Relaxed structures from a DFT study of Ni on Si's site at the Si core of the Frank partial of vacancy type in SiC (P63mc)

They can include metastable forms and reference structures, such as a clean host or a free molecule. Learned potentials proposed many of the starting structures, and made any amorphous part.

The defect in the perfect supercell (C384NiSi383, net moment 2 μB), relaxed in r2SCAN:
768
Lattice="15.992 -20.1532 0 15.992 20.1532 0 0 0 12.3107" pbc="T T T"
Ni 15.991 -20.133 0.009
C 15.975 -18.185 0.026
Si 17.766 -17.638 0.018
C 17.771 -15.734 0.006
Si 15.989 -15.118 0.006
C 10.66 -13.226 0
C 15.991 -13.226 0.003
C 21.322 -13.227 0.002
Si 14.215 -12.594 0.001
Si 19.545 -12.596 0.002
C 8.884 -10.701 0
C 14.215 -10.7 0.001
C 19.546 -10.701 0.001
Si 10.661 -10.077 0
Si 15.992 -10.077 0.001
Si 21.323 -10.078 0.001
C 10.662 -8.188 0
C 15.992 -8.188 0.001
C 21.323 -8.189 0
Si 7.109 -7.559 0
Si 12.439 -7.557 0.001
Si 17.769 -7.558 0
C 7.11 -5.665 0.001
C 12.439 -5.663 0.001
C 17.769 -5.663 -0.001
Si 5.333 -5.043 0.001
Si 10.662 -5.04 0.001
Si 15.993 -5.039 0
C 5.335 -3.154 0.002
C 10.663 -3.151 0.001
C 15.993 -3.151 0
Si 3.559 -2.526 0.002
Si 8.886 -2.52 0.002
Si 14.216 -2.52 0
Si 19.546 -2.52 -0.001
C 3.565 -0.63 0.01
C 8.886 -0.626 0.003
C 14.216 -0.625 0.001
C 19.546 -0.625 -0.001
Si 5.338 -0.002 0.006
Si 10.663 -0.002 0.002
Si 15.992 -0.002 0
C 5.332 1.887 0.006
C 10.662 1.887 0.002
C 15.992 1.887 0
Si 7.108 2.518 0.003
Si 12.438 2.518 0.001
Si 17.769 2.518 -0.001
Si 28.427 2.523 -0.001
C 7.108 4.413 0.002
C 12.438 4.413 0
C 17.769 4.412 -0.001
C 23.099 4.413 -0.001
C 28.429 4.417 0.002
Si 5.33 5.037 0.003
Si 10.661 5.037 0.001
Si 15.992 5.036 0
Si 21.322 5.037 -0.001
Si 26.652 5.039 0
C 10.661 6.925 0
C 15.992 6.924 -0.001
C 21.322 6.925 -0.001
Si 8.884 7.556 0.001
Si 14.215 7.555 0
Si 19.546 7.555 -0.001
Si 24.875 7.557 0
C 14.215 9.45 -0.001
C 19.546 9.45 -0.001
C 8.884 9.451 0
Si 10.661 10.075 -0.001
Si 15.992 10.073 -0.001
Si 21.323 10.073 0
C 21.324 11.961 0
Si 17.77 12.59 0
C 17.77 14.483 0
Si 15.992 15.104 0
C 15.994 16.994 -0.001
Si 13.322 -15.108 1.543
Si 18.658 -15.114 1.544
C 13.324 -13.221 1.54
C 18.657 -13.225 1.542
Si 11.548 -12.593 1.539
Si 16.88 -12.595 1.541
C 11.549 -10.699 1.539
C 16.881 -10.7 1.54
C 22.211 -10.701 1.54
Si 7.996 -10.078 1.539
Si 13.326 -10.076 1.54
Si 18.657 -10.077 1.54
C 7.997 -8.19 1.539
C 13.327 -8.188 1.54
C 18.658 -8.189 1.539
C 23.988 -8.189 1.538
Si 9.773 -7.558 1.54
Si 15.104 -7.557 1.539
Si 20.435 -7.558 1.538
Si 25.765 -7.558 1.537
C 9.774 -5.663 1.54
C 15.104 -5.663 1.539
C 20.435 -5.663 1.537
C 25.766 -5.663 1.535
Si 7.998 -5.041 1.54
Si 13.327 -5.039 1.539
Si 18.658 -5.039 1.538
Si 23.989 -5.039 1.536
C 2.674 -3.16 1.538
C 7.999 -3.152 1.541
C 13.328 -3.151 1.539
C 18.658 -3.151 1.538
C 23.989 -3.151 1.535
C 29.323 -3.148 1.53
Si 6.222 -2.521 1.541
Si 11.551 -2.52 1.54
Si 16.881 -2.52 1.538
Si 22.212 -2.52 1.536
Si 27.547 -2.517 1.53
C 6.225 -0.626 1.544
C 11.551 -0.625 1.541
C 16.881 -0.625 1.539
C 22.212 -0.625 1.537
C 27.548 -0.622 1.53
Si 2.686 0.004 1.549
Si 8 -0.002 1.542
Si 13.327 -0.002 1.54
Si 18.657 -0.002 1.538
Si 23.988 -0.001 1.535
Si 29.333 0.016 1.531
C 7.997 1.887 1.542
C 13.327 1.887 1.54
C 18.657 1.887 1.538
C 23.987 1.888 1.537
C 29.315 1.899 1.541
Si 4.446 2.521 1.546
Si 9.774 2.518 1.541
Si 15.103 2.518 1.539
Si 20.434 2.518 1.537
Si 25.763 2.52 1.537
C 4.444 4.415 1.543
C 9.773 4.413 1.54
C 15.103 4.413 1.539
C 20.434 4.413 1.538
C 25.764 4.414 1.538
Si 7.996 5.037 1.541
Si 13.326 5.036 1.539
Si 18.657 5.036 1.538
Si 23.987 5.037 1.538
C 7.996 6.926 1.54
C 13.326 6.925 1.539
C 18.657 6.925 1.538
C 23.987 6.926 1.539
Si 6.219 7.557 1.541
Si 11.55 7.556 1.539
Si 16.88 7.555 1.538
Si 22.211 7.556 1.538
C 16.881 9.45 1.538
C 11.55 9.451 1.538
C 22.211 9.45 1.539
Si 7.996 10.075 1.539
Si 13.326 10.074 1.538
Si 18.658 10.073 1.538
C 13.327 11.962 1.537
C 18.659 11.961 1.539
Si 15.104 12.592 1.538
Si 20.436 12.592 1.539
C 15.104 14.486 1.538
C 20.438 14.486 1.539
Si 13.329 15.113 1.533
Si 18.661 15.108 1.538
Si 16.894 17.634 1.531
Si 15.097 -17.616 1.554
C 15.097 -15.721 1.553
C 0.949 -0.641 1.582
C 2.673 1.891 1.55
Si 15.994 -20.139 3.068
C 15.992 -18.255 3.086
Si 17.77 -17.631 3.084
C 17.768 -15.736 3.083
Si 15.991 -15.108 3.085
C 10.66 -13.225 3.078
C 15.993 -13.221 3.082
C 21.323 -13.227 3.08
Si 14.215 -12.593 3.079
Si 19.546 -12.595 3.081
C 8.884 -10.701 3.078
C 14.215 -10.699 3.079
C 19.546 -10.701 3.079
Si 10.661 -10.077 3.078
Si 15.992 -10.077 3.079
Si 21.323 -10.078 3.078
C 10.662 -8.188 3.079
C 15.992 -8.188 3.078
C 21.323 -8.189 3.077
Si 7.108 -7.559 3.078
Si 12.439 -7.557 3.078
Si 17.769 -7.558 3.078
Si 23.1 -7.558 3.076
C 7.109 -5.664 3.079
C 12.439 -5.663 3.078
C 17.769 -5.663 3.077
C 23.1 -5.663 3.075
Si 5.333 -5.041 3.079
Si 10.662 -5.04 3.079
Si 15.992 -5.039 3.078
Si 21.323 -5.04 3.076
Si 26.655 -5.039 3.073
C 5.334 -3.153 3.08
C 10.663 -3.151 3.079
C 15.992 -3.151 3.078
C 21.323 -3.151 3.075
C 26.656 -3.149 3.071
Si 3.558 -2.52 3.079
Si 8.886 -2.52 3.08
Si 14.216 -2.52 3.078
Si 19.546 -2.52 3.076
Si 24.878 -2.519 3.073
C 3.571 -0.625 3.09
C 8.886 -0.625 3.082
C 14.215 -0.625 3.078
C 19.546 -0.625 3.076
C 24.879 -0.624 3.072
C 30.213 -0.62 3.068
Si 5.341 -0.001 3.086
Si 10.663 -0.002 3.08
Si 15.992 -0.002 3.078
Si 21.323 -0.001 3.075
Si 26.657 0.002 3.073
C 5.335 1.888 3.084
C 10.662 1.887 3.08
C 15.992 1.887 3.078
C 21.322 1.887 3.076
C 26.652 1.89 3.076
Si 7.11 2.519 3.082
Si 12.438 2.518 3.079
Si 17.768 2.518 3.077
Si 23.099 2.519 3.075
Si 28.427 2.524 3.079
C 7.109 4.414 3.08
C 12.438 4.413 3.078
C 17.768 4.412 3.077
C 23.099 4.413 3.077
C 28.427 4.418 3.081
Si 5.331 5.038 3.081
Si 10.661 5.037 3.079
Si 15.992 5.036 3.077
Si 21.322 5.037 3.077
Si 26.651 5.039 3.078
C 10.661 6.925 3.078
C 15.992 6.925 3.077
C 21.322 6.925 3.077
Si 8.884 7.557 3.079
Si 14.215 7.556 3.077
Si 19.546 7.555 3.077
Si 24.875 7.558 3.078
C 19.546 9.45 3.077
C 8.885 9.451 3.078
C 14.215 9.45 3.076
Si 10.662 10.075 3.077
Si 15.992 10.073 3.077
Si 21.323 10.074 3.078
C 10.662 11.964 3.075
C 15.993 11.962 3.076
C 21.324 11.962 3.078
Si 12.439 12.595 3.075
Si 17.77 12.593 3.077
C 12.439 14.491 3.073
C 17.77 14.488 3.077
Si 15.994 15.113 3.074
C 15.995 17.003 3.072
Si 14.22 17.638 3.068
Si 15.103 -17.63 4.623
C 15.102 -15.736 4.623
Si 13.325 -15.113 4.619
Si 18.657 -15.115 4.621
C 13.326 -13.225 4.618
C 18.657 -13.226 4.62
Si 11.549 -12.595 4.617
Si 16.881 -12.593 4.62
C 11.55 -10.7 4.617
C 16.881 -10.699 4.619
C 22.211 -10.701 4.617
Si 7.996 -10.078 4.617
Si 13.327 -10.076 4.617
Si 18.658 -10.077 4.618
C 7.997 -8.189 4.617
C 13.327 -8.188 4.617
C 18.658 -8.188 4.617
C 23.988 -8.189 4.615
Si 9.773 -7.558 4.617
Si 15.104 -7.557 4.617
Si 20.435 -7.558 4.616
Si 25.765 -7.558 4.614
C 9.774 -5.663 4.617
C 15.104 -5.663 4.617
C 20.435 -5.663 4.615
C 25.766 -5.663 4.612
Si 7.997 -5.04 4.618
Si 13.327 -5.039 4.617
Si 18.658 -5.039 4.616
Si 23.989 -5.039 4.613
C 2.667 -3.151 4.617
C 7.998 -3.152 4.619
C 13.327 -3.151 4.617
C 18.658 -3.151 4.615
C 23.989 -3.151 4.612
C 29.322 -3.149 4.607
Si 6.221 -2.521 4.619
Si 11.551 -2.52 4.618
Si 16.881 -2.52 4.616
Si 22.212 -2.52 4.613
Si 27.544 -2.519 4.61
C 0.89 -0.623 4.618
C 6.224 -0.626 4.625
C 11.55 -0.625 4.619
C 16.881 -0.625 4.616
C 22.212 -0.625 4.613
C 27.544 -0.624 4.61
Si 2.669 -0.001 4.621
Si 7.999 -0.001 4.622
Si 13.327 -0.002 4.618
Si 18.657 -0.002 4.615
Si 23.988 -0.001 4.612
Si 29.32 0.002 4.609
C 2.666 1.888 4.623
C 7.997 1.887 4.621
C 13.327 1.887 4.617
C 18.657 1.887 4.615
C 23.987 1.888 4.614
C 29.318 1.891 4.615
Si 4.443 2.519 4.622
Si 9.774 2.518 4.619
Si 15.103 2.518 4.617
Si 20.433 2.518 4.615
Si 25.763 2.52 4.615
C 4.442 4.414 4.62
C 9.773 4.413 4.618
C 15.103 4.413 4.616
C 20.433 4.413 4.615
C 25.763 4.414 4.616
Si 7.996 5.037 4.619
Si 13.326 5.036 4.617
Si 18.657 5.036 4.616
Si 23.987 5.037 4.616
C 7.996 6.926 4.618
C 13.326 6.925 4.616
C 18.657 6.925 4.616
C 23.987 6.926 4.616
Si 6.219 7.557 4.619
Si 11.55 7.556 4.617
Si 16.88 7.555 4.616
Si 22.211 7.556 4.616
C 16.881 9.45 4.615
C 11.55 9.451 4.616
C 22.211 9.451 4.617
Si 7.996 10.075 4.617
Si 13.327 10.075 4.615
Si 18.658 10.074 4.616
C 13.327 11.964 4.614
C 18.658 11.963 4.616
Si 15.104 12.594 4.614
Si 20.435 12.594 4.617
C 15.105 14.49 4.613
C 20.435 14.489 4.617
Si 13.328 15.115 4.611
Si 18.658 15.113 4.616
Si 16.882 17.635 4.612
C 26.654 -3.151 6.148
C 30.205 -0.625 6.148
Si 26.652 0 6.149
C 12.439 14.489 6.149
Si 14.216 17.633 6.148
C 15.99 -18.265 6.162
Si 17.768 -17.635 6.162
C 17.768 -15.74 6.16
Si 15.991 -15.115 6.16
C 10.661 -13.226 6.155
C 15.992 -13.226 6.159
C 21.323 -13.228 6.158
Si 14.215 -12.595 6.157
Si 19.546 -12.596 6.158
C 8.884 -10.701 6.155
C 14.215 -10.7 6.156
C 19.546 -10.701 6.157
Si 10.661 -10.077 6.156
Si 15.992 -10.076 6.157
Si 21.323 -10.078 6.156
C 10.662 -8.189 6.156
C 15.992 -8.188 6.156
C 21.323 -8.189 6.155
Si 7.108 -7.558 6.156
Si 12.438 -7.558 6.156
Si 17.769 -7.558 6.156
Si 23.1 -7.558 6.154
C 7.108 -5.664 6.156
C 12.439 -5.663 6.156
C 17.77 -5.663 6.155
C 23.1 -5.663 6.152
Si 5.331 -5.04 6.156
Si 10.662 -5.04 6.156
Si 15.993 -5.039 6.155
Si 21.323 -5.04 6.153
Si 26.654 -5.04 6.15
C 5.331 -3.151 6.157
C 10.662 -3.151 6.157
C 15.993 -3.151 6.155
C 21.323 -3.151 6.153
Si 3.553 -2.521 6.157
Si 8.885 -2.52 6.158
Si 14.216 -2.52 6.156
Si 19.546 -2.52 6.154
Si 24.877 -2.52 6.15
C 3.552 -0.626 6.164
C 8.886 -0.625 6.16
C 14.216 -0.625 6.156
C 19.546 -0.625 6.154
C 24.876 -0.625 6.15
Si 5.33 -0.002 6.161
Si 10.662 -0.002 6.158
Si 15.992 -0.002 6.155
Si 21.322 -0.001 6.152
Si 31.979 0.002 6.157
C 5.33 1.887 6.161
C 10.662 1.887 6.158
C 15.992 1.887 6.155
C 21.322 1.887 6.153
C 26.652 1.888 6.152
Si 7.107 2.518 6.159
Si 12.438 2.518 6.156
Si 17.769 2.518 6.154
Si 23.098 2.519 6.153
Si 28.429 2.521 6.154
C 7.107 4.413 6.158
C 12.438 4.413 6.156
C 17.768 4.412 6.155
C 23.098 4.413 6.154
C 28.429 4.415 6.156
Si 5.33 5.037 6.159
Si 10.661 5.037 6.156
Si 15.992 5.036 6.155
Si 21.322 5.037 6.154
Si 26.652 5.038 6.155
C 10.661 6.925 6.156
C 15.992 6.925 6.155
C 21.322 6.925 6.155
Si 8.884 7.556 6.156
Si 14.215 7.556 6.155
Si 19.545 7.556 6.155
Si 24.876 7.557 6.155
C 8.885 9.451 6.155
C 14.215 9.45 6.154
C 19.546 9.45 6.155
Si 10.661 10.075 6.154
Si 15.992 10.073 6.154
Si 21.323 10.075 6.155
C 10.662 11.964 6.153
C 15.992 11.962 6.153
C 21.323 11.963 6.155
Si 12.438 12.594 6.152
Si 17.769 12.594 6.154
C 17.769 14.489 6.154
Si 15.992 15.113 6.152
C 15.993 17.002 6.151
Si 15.101 -17.635 7.701
C 15.102 -15.74 7.698
Si 13.325 -15.114 7.695
Si 18.656 -15.117 7.7
C 13.326 -13.226 7.695
C 18.657 -13.228 7.697
Si 11.549 -12.595 7.695
Si 16.88 -12.595 7.697
C 11.55 -10.701 7.695
C 16.881 -10.701 7.696
C 22.211 -10.702 7.695
Si 7.996 -10.078 7.694
Si 13.327 -10.077 7.695
Si 18.658 -10.077 7.695
C 7.996 -8.189 7.694
C 13.327 -8.188 7.695
C 18.658 -8.189 7.695
C 23.988 -8.189 7.693
Si 9.773 -7.558 7.695
Si 15.104 -7.557 7.695
Si 20.435 -7.558 7.694
Si 25.765 -7.559 7.692
C 9.773 -5.663 7.695
C 15.104 -5.663 7.694
C 20.435 -5.663 7.693
C 25.765 -5.664 7.69
Si 7.997 -5.04 7.695
Si 13.327 -5.039 7.695
Si 18.658 -5.039 7.693
Si 23.988 -5.04 7.691
C 2.665 -3.153 7.696
C 7.996 -3.151 7.696
C 13.328 -3.151 7.695
C 18.658 -3.151 7.693
C 23.988 -3.151 7.69
C 29.318 -3.153 7.686
Si 6.219 -2.521 7.697
Si 11.551 -2.52 7.695
Si 16.881 -2.52 7.694
Si 22.211 -2.52 7.691
Si 27.541 -2.521 7.687
C 0.884 -0.628 7.699
C 6.216 -0.626 7.701
C 11.551 -0.625 7.696
C 16.881 -0.625 7.694
C 22.209 -0.625 7.691
C 27.537 -0.625 7.686
Si 2.661 -0.002 7.704
Si 7.995 -0.002 7.699
Si 13.328 -0.002 7.695
Si 18.657 -0.002 7.693
Si 23.985 -0.001 7.689
Si 29.313 -0.001 7.684
C 2.662 1.886 7.703
C 7.995 1.887 7.698
C 13.327 1.887 7.695
C 18.657 1.887 7.693
C 23.986 1.888 7.691
C 29.316 1.888 7.693
Si 4.44 2.517 7.7
Si 9.772 2.518 7.696
Si 15.104 2.518 7.694
Si 20.434 2.518 7.693
Si 25.762 2.52 7.691
C 4.441 4.412 7.698
C 9.772 4.413 7.695
C 15.103 4.413 7.694
C 20.434 4.413 7.693
C 25.763 4.414 7.693
Si 7.995 5.036 7.696
Si 13.326 5.036 7.694
Si 18.657 5.036 7.693
Si 23.987 5.037 7.693
C 7.996 6.925 7.695
C 13.326 6.925 7.694
C 18.657 6.925 7.693
C 23.987 6.926 7.694
Si 6.219 7.556 7.696
Si 11.55 7.556 7.694
Si 16.88 7.555 7.693
Si 22.211 7.556 7.693
C 16.881 9.45 7.693
C 11.55 9.45 7.693
C 22.211 9.451 7.694
Si 7.996 10.075 7.694
Si 13.326 10.073 7.693
Si 18.657 10.073 7.693
C 13.326 11.962 7.691
C 18.658 11.962 7.693
Si 15.103 12.591 7.691
Si 20.435 12.593 7.694
C 15.103 14.485 7.689
C 20.435 14.488 7.695
Si 13.326 15.111 7.689
Si 18.657 15.111 7.694
Si 16.879 17.629 7.694
C 15.986 -18.268 9.244
Si 17.764 -17.638 9.244
C 17.767 -15.742 9.239
Si 15.99 -15.115 9.237
C 10.66 -13.226 9.233
C 15.992 -13.226 9.235
C 21.322 -13.228 9.235
Si 14.215 -12.595 9.235
Si 19.545 -12.596 9.236
C 8.884 -10.701 9.233
C 14.215 -10.7 9.234
C 19.546 -10.701 9.234
Si 10.661 -10.077 9.233
Si 15.992 -10.077 9.234
Si 21.323 -10.078 9.234
C 10.662 -8.189 9.233
C 15.992 -8.188 9.234
C 21.323 -8.189 9.233
Si 7.108 -7.559 9.233
Si 12.438 -7.558 9.233
Si 17.769 -7.558 9.233
Si 23.1 -7.558 9.232
C 7.108 -5.664 9.234
C 12.439 -5.663 9.233
C 17.77 -5.663 9.232
C 23.1 -5.663 9.23
Si 5.331 -5.042 9.234
Si 10.662 -5.04 9.234
Si 15.993 -5.039 9.233
Si 21.323 -5.04 9.231
Si 26.653 -5.041 9.228
C 5.331 -3.152 9.235
C 10.662 -3.151 9.234
C 15.993 -3.151 9.233
C 21.323 -3.151 9.231
C 26.653 -3.152 9.226
Si 3.552 -2.525 9.237
Si 8.886 -2.52 9.235
Si 14.216 -2.52 9.233
Si 19.546 -2.52 9.232
Si 24.876 -2.52 9.228
C 3.548 -0.629 9.244
C 8.886 -0.626 9.236
C 14.216 -0.625 9.234
C 19.546 -0.625 9.232
C 24.871 -0.625 9.227
C 30.195 -0.63 9.221
Si 5.329 -0.001 9.242
Si 10.662 -0.002 9.235
Si 15.992 -0.002 9.233
Si 21.322 -0.002 9.231
Si 26.645 0 9.222
Si 31.962 -0.002 9.245
C 5.328 1.886 9.24
C 10.661 1.887 9.235
C 15.992 1.887 9.233
C 21.322 1.887 9.231
C 26.649 1.889 9.228
Si 7.106 2.518 9.237
Si 12.438 2.518 9.234
Si 17.769 2.518 9.232
Si 23.099 2.519 9.231
Si 28.424 2.523 9.23
C 7.107 4.412 9.236
C 12.438 4.413 9.233
C 17.769 4.412 9.232
C 23.099 4.413 9.232
C 28.427 4.416 9.232
Si 5.329 5.036 9.237
Si 10.661 5.036 9.234
Si 15.992 5.036 9.233
Si 21.322 5.036 9.232
Si 26.651 5.039 9.232
C 10.661 6.925 9.233
C 15.992 6.925 9.232
C 21.322 6.925 9.232
Si 8.884 7.556 9.234
Si 14.215 7.555 9.232
Si 19.546 7.555 9.232
Si 24.876 7.557 9.233
C 14.215 9.45 9.232
C 19.546 9.45 9.232
C 8.884 9.451 9.233
Si 10.661 10.074 9.232
Si 15.992 10.073 9.232
Si 21.323 10.074 9.232
C 10.661 11.963 9.231
C 15.992 11.961 9.231
C 21.323 11.962 9.232
Si 12.438 12.592 9.23
Si 17.769 12.591 9.232
C 12.438 14.486 9.227
C 17.769 14.485 9.232
Si 15.99 15.104 9.229
C 15.987 16.989 9.226
Si 14.212 17.627 9.225
C 0.901 -0.68 10.74
Si 15.092 -17.636 10.782
C 15.098 -15.733 10.773
Si 13.324 -15.113 10.772
Si 18.656 -15.116 10.777
C 13.325 -13.224 10.773
C 18.657 -13.227 10.774
Si 11.548 -12.594 10.772
Si 16.88 -12.596 10.775
C 11.549 -10.7 10.772
C 16.881 -10.701 10.773
C 22.211 -10.702 10.773
Si 7.996 -10.078 10.772
Si 13.327 -10.077 10.773
Si 18.657 -10.078 10.773
C 7.997 -8.19 10.772
C 13.327 -8.188 10.772
C 18.658 -8.189 10.772
C 23.988 -8.189 10.771
Si 9.773 -7.558 10.772
Si 15.104 -7.557 10.772
Si 20.435 -7.558 10.771
Si 25.765 -7.559 10.77
C 9.774 -5.663 10.772
C 15.104 -5.663 10.772
C 20.435 -5.663 10.77
C 25.766 -5.664 10.768
Si 7.997 -5.04 10.773
Si 13.327 -5.039 10.772
Si 18.658 -5.039 10.771
Si 23.989 -5.04 10.769
C 2.671 -3.164 10.774
C 7.998 -3.152 10.773
C 13.328 -3.151 10.772
C 18.658 -3.151 10.771
C 23.989 -3.151 10.768
C 29.317 -3.159 10.76
Si 6.221 -2.522 10.774
Si 11.551 -2.52 10.773
Si 16.881 -2.52 10.771
Si 22.212 -2.52 10.77
Si 27.541 -2.52 10.764
C 6.222 -0.626 10.776
C 11.551 -0.625 10.773
C 16.881 -0.625 10.772
C 22.211 -0.625 10.77
C 27.528 -0.625 10.758
Si 2.662 -0.002 10.8
Si 7.998 -0.002 10.775
Si 13.327 -0.002 10.773
Si 18.657 -0.002 10.771
Si 23.987 -0.001 10.768
Si 29.305 0.007 10.751
C 2.659 1.884 10.785
C 7.996 1.887 10.775
C 13.327 1.887 10.772
C 18.657 1.887 10.771
C 23.987 1.888 10.77
C 29.308 1.893 10.768
Si 4.439 2.517 10.779
Si 9.773 2.518 10.774
Si 15.104 2.518 10.772
Si 20.434 2.518 10.77
Si 25.763 2.52 10.769
C 4.441 4.412 10.776
C 9.773 4.413 10.773
C 15.103 4.412 10.771
C 20.434 4.413 10.771
C 25.764 4.414 10.771
Si 7.996 5.037 10.774
Si 13.326 5.036 10.772
Si 18.657 5.036 10.771
Si 23.987 5.037 10.771
C 7.996 6.925 10.773
C 13.326 6.925 10.772
C 18.657 6.925 10.771
C 23.987 6.926 10.771
Si 6.219 7.557 10.774
Si 11.55 7.556 10.772
Si 16.88 7.555 10.771
Si 22.211 7.556 10.771
C 16.881 9.45 10.771
C 11.549 9.45 10.771
C 22.211 9.45 10.771
Si 7.996 10.075 10.772
Si 13.326 10.073 10.771
Si 18.658 10.073 10.771
C 13.326 11.962 10.769
C 18.658 11.961 10.771
Si 15.103 12.591 10.77
Si 20.436 12.591 10.772
C 15.103 14.484 10.77
C 20.438 14.484 10.773
Si 13.326 15.108 10.766
Si 18.661 15.104 10.773
Si 16.883 17.607 10.765
Si 23.1 -7.558 12.309
C 23.1 -5.663 12.308
Si 21.323 -5.04 12.309
Si 26.654 -5.039 12.307
C 21.323 -3.151 12.309
C 26.655 -3.15 12.305
Si 24.878 -2.519 12.307
C 24.876 -0.625 12.307
C 30.149 -0.638 12.271
Si 21.323 -0.001 12.309
Si 26.653 0.001 12.303
C 21.322 1.887 12.309
C 26.651 1.889 12.308
Si 23.099 2.519 12.309
C 10.662 11.963 12.309
C 15.992 11.961 12.309
Si 12.438 12.594 12.308
C 12.439 14.488 12.307
Si 14.219 17.632 12.291
